YSi$_{5}$ (#164) was studied in r2SCAN, where its heat of formation equals -0.22 eV per atom.
Within r2SCAN+rVV10, Hg2Zn3Te5 (C2) is found to have a heat of formation of -0.38 eV per atom.
InSnBSe$_{5}$ (#160) was studied in r2SCAN+rVV10, where its heat of formation equals -0.28 eV per atom.
Within r2SCAN+rVV10, Sn$_{3}$SbAs (#12) is found to have a heat of formation of 0.00 eV per atom.
Within r2SCAN, ThCoSn (#129) is found to have a heat of formation of -0.45 eV per atom.
KAgMnTe2 (P4/nmm) was studied in r2SCAN+rVV10, where its heat of formation equals -0.63 eV per atom.
NbCoB (#62) was studied in r2SCAN, where its heat of formation equals -0.52 eV per atom.
Within r2SCAN+rVV10, PtTiF$_{7}$ (#5) is found to have a heat of formation of -2.61 eV per atom.
AlVO4 (Cmcm) (no spin) was studied in r2SCAN, where its heat of formation equals -2.84 eV per atom.
Ti$_{3}$Te$_{7}$ (#12) was studied in r2SCAN+rVV10, where its heat of formation equals -0.74 eV per atom.
Within r2SCAN, Lu$_{2}$ZnO$_{4}$ (#31) is found to have a heat of formation of -3.14 eV per atom.
Within r2SCAN, Nb$_{3}$NiSi$_{2}$ (#63) is found to have a heat of formation of -0.61 eV per atom.
Within r2SCAN+rVV10, Cu3Ga2P4 (P3m1) is found to have a heat of formation of -0.26 eV per atom.
Within r2SCAN+rVV10, Rb$_{2}$CaMn$_{4}$P$_{4}$ (#139) is found to have a heat of formation of -0.76 eV per atom.
Within r2SCAN+rVV10, hexagonal boron nitride is found to have a heat of formation of -1.41 eV per atom. When BN (P63/mmc) is measured, the formation enthalpy is -254.4 kJ/mol (hexagonal, 298 K).
Within r2SCAN, Fe$_{2}$Ga$_{2}$Ge$_{3}$ (#115) is found to have a heat of formation of 0.00 eV per atom.